Computed values

crystal, space group, system, theory, electronic density of states near the Fermi level (within about 0.4 eV) [states/eV per atom]
Zr2Si, I4/mcm, "Cr substituting for Si, 1 in 8", BEEF-vdW, 0.850
Pt1 Se1 Te1, No. 12, -, vdW-DF-C09, 0.360